{"compound": "trigonal Na2IrF6", "space_group": "P-31m, no. 162", "system": "+1% biaxial strain in the (0001) plane", "method": "DFT-r2SCAN", "largest spin moment on one atom [μB]": 0.605}
{"compound": "tetragonal Ti3MoRu3Co", "space_group": "P4mm, no. 99", "method": "DFT-HSE06", "volume [Å³ per atom]": 14.1}
{"compound": "triclinic LaY5Sc2O12", "space_group": "P1, no. 1", "system": "at 3 GPa", "method": "DFT-HSE06", "theoretical smallest direct gap [eV]": 6.163, "median energy of the optical transitions [eV]": 10.46}
{"compound": "rhombohedral InGa3Sb3As", "space_group": "R3m, no. 160", "method": "DFT-r2SCAN", "formation energy [eV per atom]": -0.27}
{"compound": "monoclinic Ti3VB4", "space_group": "Cm, no. 8", "system": "-0.75% uniaxial strain along [100]", "method": "DFT-r2SCAN", "lattice constant a [Å]": 6.383, "lattice constant b [Å]": 6.048, "lattice constant c [Å]": 4.488, "density [g/cm³]": 4.876, "mean distance to the nearest neighbour [Å]": 2.055, "shortest distance from V to its first shell of neighbours [Å]": 2.300}
{"compound": "chalcopyrite BeCN2", "space_group": "I-42d", "method": "MS0", "theoretical band gap [eV]": 4.74}
{"compound": "CaFeSi2", "space_group": "Cmcm", "method": "DFT-PBEsol", "density of states within about 0.2 eV of the Fermi level [states/eV per atom]": 0.755, "largest spin moment on one atom [μB]": 0.730}
{"compound": "orthorhombic CuAgPtNiAl4", "space_group": "Pmmm, no. 47", "method": "PET-OMat-S (machine-learned potential)", "formation energy [eV per atom]": -0.45}
{"compound": "monoclinic Ga3B5N6Sb2", "space_group": "Pm, no. 6", "system": "on the lattice of Al3B5N6Sb2", "method": "DFT-HSE06", "theoretical band gap [eV]": 0.00}
{"compound": "orthorhombic Li2CdGeSe2Te2", "space_group": "Fmm2, no. 42", "method": "DFT-PBEsol", "formation energy [eV per atom]": -0.57}
{"compound": "rhombohedral MoCu", "space_group": "R-3m, no. 166", "method": "DFT-r2SCAN", "density of states within about 0.2 eV of the Fermi level [states/eV per atom]": 0.692, "mean Fermi velocity [10⁵ m/s]": 6.100, "energy relative to the Pmma structure [meV/atom]": 124.5}
{"compound": "hexagonal CrP2", "space_group": "P6_3/mmc, no. 194", "method": "RPA@r2SCAN", "formation energy [eV per atom]": -0.34}
{"compound": "orthorhombic K2TlPO4", "space_group": "Imm2, no. 44", "system": "+1.5% biaxial strain in the (001) plane", "method": "r2SCAN+D3(BJ)", "mean electron effective mass [electron masses]": 0.95}
{"compound": "tetragonal Cd2STe", "space_group": "I-42d, no. 122", "method": "DFT-PBEsol", "hole mass (harmonic mean over directions) [m_e]": 0.196}
{"compound": "Zr3TiPd12", "space_group": "P-3m1", "method": "MS-PBEl", "density of states within about 0.4 eV of the Fermi level [states/eV per atom]": 0.231}
{"compound": "tetragonal Ni4InSn2Sb", "space_group": "I4/mmm, no. 139", "method": "DFT-HSE06", "theoretical band gap [eV]": 0.00}
{"compound": "rhombohedral LaNiO3", "method": "vdW-DF3-opt1", "density of states within about 0.2 eV of the Fermi level [states/eV per atom]": 0.410}
{"compound": "hexagonal ScPd6Sn2", "space_group": "P-62m, no. 189", "method": "r2SCAN+rVV10", "volume [Å³ per atom]": 16.5}
{"compound": "monoclinic Ir5NiGe4", "space_group": "Pm, no. 6", "system": "on the lattice of Co5NiGe4", "method": "BEEF-vdW", "density of states within about 0.2 eV of the Fermi level [states/eV per atom]": 0.619}
{"compound": "monoclinic SnGeS2Se2", "space_group": "Cm, no. 8", "system": "+2% biaxial strain in the (100) plane", "method": "PET-MAD-S 1.6+D3(BJ) (machine-learned potential)", "volume [Å³ per atom]": 23.3}
{"compound": "orthorhombic Ti3HfC4", "space_group": "Cmmm, no. 65", "system": "-2% biaxial strain in the (001) plane", "method": "TM", "density of states within about 0.2 eV of the Fermi level [states/eV per atom]": 0.144, "energy relative to the unstrained cell [meV/atom]": 15.85, "mean in-plane stress, positive in tension [GPa]": -12.06}
{"compound": "Sc2InGa2N5", "space_group": "C2/m", "method": "DFT-PBEsol", "lattice constant a [Å]": 9.742, "lattice constant b [Å]": 4.483, "lattice constant c [Å]": 6.936, "density [g/cm³]": 6.364, "mean distance to the nearest neighbour [Å]": 2.119}
{"compound": "WCo8", "space_group": "I4/mmm", "method": "DFT-PBEsol", "volume [Å³ per atom]": 10.8}
{"compound": "trigonal Hf2Ni4ZnAl", "space_group": "P-3m1, no. 164", "method": "DFT-r2SCAN", "elastic constant C33 [GPa]": 261.3, "elastic constant C44 [GPa]": 64.19, "Poisson's ratio (Hill average)": 0.329, "longitudinal speed of sound in a polycrystal [km/s]": 5.019, "transverse speed of sound in a polycrystal [km/s]": 2.531, "elastic Debye temperature [K]": 349.7}
{"compound": "Mg2Sc2Au", "space_group": "I4/mmm", "method": "DFT-PBEsol", "formation energy [eV per atom]": -0.34}
{"compound": "orthorhombic WCrPt2", "space_group": "Cmmm, no. 65", "method": "SevenNet-l3i5 (machine-learned potential)", "remark": "not the ground state", "formation energy [eV per atom]": -0.26}
{"compound": "monoclinic CdZn5STe3Se2", "space_group": "Pm, no. 6", "method": "DFT-r2SCAN", "formation energy [eV per atom]": -0.67}
{"compound": "tetragonal ScPt5Sb", "space_group": "P4/mmm, no. 123", "system": "+3.6% uniaxial strain along [100]", "method": "DFT-r2SCAN", "volume [Å³ per atom]": 17.5}
{"compound": "monoclinic WAlO4", "space_group": "C2/m, no. 12", "method": "mBJ", "onset of strong absorption (10 per μm) [eV]": 3.603, "reflectance at 589 nm [%]": 17.48, "refractive index at 589 nm": 2.436, "extinction coefficient at 589 nm": 0.046, "refractive index at 193 nm": 1.635, "extinction coefficient at 193 nm": 0.714}
{"compound": "monoclinic Na2BaSrB2O6", "space_group": "Cm, no. 8", "system": "+2% biaxial strain in the (100) plane", "method": "DFT-r2SCAN", "energy relative to the unstrained cell [meV/atom]": 4.133, "mean in-plane stress, positive in tension [GPa]": 2.681}
{"compound": "orthorhombic In2O2ClBr", "space_group": "Pmm2, no. 25", "method": "DD-PBE0", "theoretical smallest direct gap [eV]": 4.377}
{"compound": "orthorhombic Ba3Ni2O5", "space_group": "Cmmm, no. 65", "method": "BEEF-vdW", "remark": "doubtful: it includes the strain energy of another functional's geometry", "formation energy [eV per atom]": -1.90}